Computed values

DFT (PBEsol) gives a neutral gold antisite on the silver site in Ag$_2$Au$_5$ in P$\bar{1}$ (calculated in a cell of 28 atoms) a density of states N(E) averaged over approximately E$_F$ ± 0.4 eV of 0.284 states/eV per atom. DFT (r2SCAN) gives a neutral Pt vacancy (next to 4 Mg and 8 Pt) in MgPt6Bi in P4/mmm (32-atom cell) an average outward movement of the atoms coordinating the defect site of -0.049 Å and a displacement d$_{max}$ of the most displaced host atom of 0.101 Å. MS0 predicts that Hf substituting for Ti in TiCoNi2Al4 in P4/mmm (1 in 4) (remark: doubtful: it includes the strain energy of another functional's geometry) has an energy of substitution of 0.40 eV. DFT (r2SCAN) gives NiSb$_2$Ti$_3$Zr$_3$ in P31m an a-axis lattice constant of 7.402 Å and a cell parameter along the c axis of 3.683 Å. DFT (PBEsol) gives cobalt at the copper position in BaBiCuSe$_3$ in P$\bar{1}$ (1 of 6 replaced) an energy of substitution of 1.12 eV. DFT-LDA predicts that the (100) surface of RhNiP in P4/nmm (8.7 Å film) has a density of states N(E) averaged over approximately E$_F$ ± 0.2 eV of 0.456 states/eV per atom. DFT (PBEsol) predicts that a neutral O vacancy in Pb2AlTaO6 in R-3 (40-atom cell) has an average outward movement of the atoms coordinating the defect site of 0.104 Å and a displacement d$_{max}$ of the most displaced host atom of 0.256 Å. DFT (r2SCAN) predicts that a (11$\bar{2}$0) slab of AuCrTe$_2$ in R$\bar{3}$m (film 7.9 angstroms in thickness) has a workfunction of 5.15 eV. r2SCAN+rVV10 gives bromine at the oxygen position (site 1 of 4) in O$_7$Sn$_2$Sr$_3$ in Cmcm (1 of 28 replaced) an energy of substitution of 5.16 eV. DFT (PBEsol) gives a (010) slab of CdKSnTe$_4$Tl in I222 (film 12.6 angstroms in thickness) a surface formation energy of 0.19 J/m2. DFT (PBEsol) gives Co$_2$Fe$_7$TiVW in Cm an atomic volume of 11.1 Å³/atom. TASK gives Ga3N2P in Cmc21 a calculated minimum vertical band gap of 2.976 eV. DFT-LDA gives the neutral tin vacancy (site 2 of 4) in AuCu$_5$Sn$_4$ in P1 (30-atom supercell, elemental reference states) (remark: doubtful: it includes the strain energy of another functional's geometry) a defect formation energy of 0.59 eV. BEEF-vdW gives germanium at the tungsten position in D019 Co$_3$W in P6$_3$/mmc (1 of 6 replaced) (remark: doubtful: it includes the strain energy of another functional's geometry) an energy of substitution of 0.47 eV. HISS predicts that a (110) slab of Cu$_3$Ni in P4/mmm (film 8.8 angstroms in thickness) has a workfunction of 4.57 eV. DFT (r2SCAN) gives CoFe$_4$Mn$_3$ in Pmm2 (remark: doubtful: the cell isn't fully relaxed) a bulk elastic modulus of 142 GPa. vdW-DF-cx gives a (11$\bar{2}$0) slab of AlC$_2$Nb in R$\bar{3}$m (film 9.3 angstroms in thickness) a workfunction of 4.50 eV. DFT (r2SCAN) predicts that In substituting for Re in a sheet of ZrReSe4 (1 in 6) has an energy of substitution of -0.38 eV. DFT-LDA predicts that Zn substituting for Al (6-fold site) in a sheet of Al2S3 (1 in 8) (remark: doubtful) has an electron affinity of 6.58 eV. DFT-LDA predicts that the (101) surface of CuAl5 in P4/mmm (13.6 Å film) (remark: doubtful) has a density of states N(E) averaged over approximately E$_F$ ± 0.2 eV of 0.333 states/eV per atom. optB86b-vdW predicts that chlorine at the oxygen position in O$_6$PtRa$_2$Sc in Fm$\bar{3}$m (1 of 24 replaced) (remark: doubtful: it includes the strain energy of another functional's geometry) has an energy of substitution of 1.53 eV. rVV10 predicts that a film with its surfaces parallel to the (10$\bar{1}$0) planes of Pt$_2$RuSc$_3$ (~12 Å thick ({211} of the parent cubic lattice)) has a workfunction of 3.82 eV. PET-MAD-S 1.6 (machine-learned potential) gives lanthanum at the scandium position in NiRuScZn in F$\bar{4}$3m (1 of 8 replaced) an energy of substitution of 1.56 eV. DFT (PBEsol) gives CrCsTe$_2$ in R3m a maximum spin magnetic moment on a single atom of 3.158 μB.